{"compound": "MoWZn2N4", "space_group": "P-6m2, hexagonal", "method": "r2SCAN", "electron Frohlich coupling": 0.723, "electron polaron binding [meV]": 22, "electron polaron mass [m_e]": 0.58, "hole Frohlich coupling": 0.868, "hole polaron binding [meV]": 27, "hole polaron mass [m_e]": 0.86}
{"compound": "Ca2S2O7", "space_group": "P-1, triclinic", "system": "holes", "method": "r2SCAN + spin-orbit coupling", "remark": "The holes are so heavy that they may hop rather than move in bands, which the calculation assumes", "highest power factor over relaxation time (300 K) [×10¹⁰ W/(m K² s)]": 5.4, "highest power factor over relaxation time (600 K) [×10¹⁰ W/(m K² s)]": 5.9, "highest power factor over relaxation time (900 K) [×10¹⁰ W/(m K² s)]": 5.7}
{"compound": "SnCa7N6", "space_group": "Ibam, orthorhombic", "system": "at 600 kelvin", "method": "r2SCAN", "cubic forces at classical thermal displacements percent of harmonic": 24, "four phonon percent of heat carrying phonons scattering": 23, "tunnelling percent of conductivity": 46}
{"compound": "TiAs", "space_group": "P63/mmc, hexagonal", "method": "r2SCAN", "highest phonon energy [meV]": 38}